Computed values

| Crystal | Symmetry | System | Theory | Remark | Result |
|---|---|---|---|---|---|
| CaLaAu2 | Fm-3m, cubic | - | WC | - | average DOS within approximately ±0.2 eV of the Fermi level 0.689 states/eV per atom; mean magnitude of the group velocity on the Fermi surface 5.489 10⁵ m/s |
| Au3InAl2 | P4/mmm, tetragonal | - | r2SCAN+rVV10 | - | average DOS within approximately ±0.2 eV of the Fermi level 0.350 states/eV per atom |
| V4CoAg | P4/mmm, tetragonal | - | r2SCAN+rVV10 | - | average DOS within approximately ±0.2 eV of the Fermi level 1.053 states/eV per atom |
| TaV3Mo4 | Pmmm, orthorhombic | - | DFT-r2SCAN | - | average DOS within approximately ±0.2 eV of the Fermi level 0.729 states/eV per atom |
| HfTe | P-6m2, hexagonal | - | AM05 | - | average DOS within approximately ±0.2 eV of the Fermi level 0.129 states/eV per atom |
| BaAg2Ga3 | P6/mmm, hexagonal | - | DFT (LDA) | doubtful | average DOS within approximately ±0.2 eV of the Fermi level 0.380 states/eV per atom |
| PdAu2Zn2 | R-3m, rhombohedral | - | MS0 | - | average DOS within approximately ±0.2 eV of the Fermi level 0.205 states/eV per atom |
| Al4BSb5 | R3m, rhombohedral | - | DFT-PBEsol | - | average DOS within approximately ±0.2 eV of the Fermi level 0.035 states/eV per atom |
| MgYSn2 | P4/mmm | - | DFT-HSE06 | - | average DOS within approximately ±0.2 eV of the Fermi level 0.459 states/eV per atom; mean magnitude of the group velocity on the Fermi surface 6.906 10⁵ m/s; Hill-averaged shear modulus G_H 23.38 GPa; VRH Young's modulus 62.03 GPa; single-crystal elastic constant C11 75.31 GPa; single-crystal elastic constant C12 52.39 GPa |
| BaAuGaGe2 | I-4m2, tetragonal | - | r2SCAN+SOC | - | average DOS within approximately ±0.2 eV of the Fermi level 0.259 states/eV per atom |
| Cd2Al | Cmmm, orthorhombic | - | LDA (VWN) | - | average DOS within approximately ±0.2 eV of the Fermi level 0.341 states/eV per atom |
| ScIr2AuB2 | Cmmm, orthorhombic | - | r2SCAN+D3(BJ)-ATM | - | average DOS within approximately ±0.2 eV of the Fermi level 0.368 states/eV per atom |
| Ti2V2CN | Imm2, orthorhombic | - | DFT-HSE06 | - | average DOS within approximately ±0.2 eV of the Fermi level 0.299 states/eV per atom |
| Sn7C | Pmm2, orthorhombic | -0.75% uniaxial deformation along [001] | r2SCAN-L | - | average DOS within approximately ±0.2 eV of the Fermi level 0.164 states/eV per atom |
| Al3N2As | P3m1, trigonal | - | BEEF-vdW | - | average DOS within approximately ±0.2 eV of the Fermi level 0.171 states/eV per atom |
| B2 ruthenium aluminide | Pm-3m, cubic | - | DFT-HSE06 | - | average DOS within approximately ±0.2 eV of the Fermi level 0.627 states/eV per atom; mean magnitude of the group velocity on the Fermi surface 6.757 10⁵ m/s |
| HfPtS3Te | P3m1, trigonal | - | DFT (LDA) | - | average DOS within approximately ±0.2 eV of the Fermi level 0.185 states/eV per atom |
| indium phosphide (InP) | P4/nmm, tetragonal | - | HISS | doubtful | average DOS within approximately ±0.2 eV of the Fermi level 0.244 states/eV per atom; mean magnitude of the group velocity on the Fermi surface 3.589 10⁵ m/s |
| MoSi2-type AlAu2 | I4/mmm | - | DFT-PBEsol | - | average DOS within approximately ±0.2 eV of the Fermi level 0.235 states/eV per atom; mean magnitude of the group velocity on the Fermi surface 11.57 10⁵ m/s |
| Ca2PdCuP2 | P-6m2, hexagonal | - | DFT-r2SCAN | - | average DOS within approximately ±0.2 eV of the Fermi level 0.199 states/eV per atom; Hill-averaged shear modulus G_H 41.85 GPa; VRH Young's modulus 107.6 GPa; single-crystal elastic constant C11 176.2 GPa; single-crystal elastic constant C12 94.80 GPa; single-crystal elastic constant C13 36.03 GPa |
| PtNbSe4 | P2/m | - | HSE06+D3(BJ) | - | average DOS within approximately ±0.2 eV of the Fermi level 0.435 states/eV per atom |
| MgRhCuSn | F-43m, cubic | - | DFT-HSE06 | - | average DOS within approximately ±0.2 eV of the Fermi level 0.314 states/eV per atom; mean magnitude of the group velocity on the Fermi surface 10.28 10⁵ m/s; Hill-averaged shear modulus G_H 39.96 GPa; VRH Young's modulus 108.3 GPa; single-crystal elastic constant C11 144.6 GPa; single-crystal elastic constant C12 115.2 GPa |
| YRu2Ga2B | P4/mmm, tetragonal | - | DFT-PBEsol | - | average DOS within approximately ±0.2 eV of the Fermi level 0.334 states/eV per atom; Hill-averaged shear modulus G_H 98.24 GPa; VRH Young's modulus 245.9 GPa; single-crystal elastic constant C11 385.5 GPa; single-crystal elastic constant C12 84.07 GPa; single-crystal elastic constant C13 68.59 GPa |
| Cu3Au-type VIr3 | - | - | DFT-r2SCAN | - | average DOS within approximately ±0.2 eV of the Fermi level 0.480 states/eV per atom; mean magnitude of the group velocity on the Fermi surface 5.218 10⁵ m/s |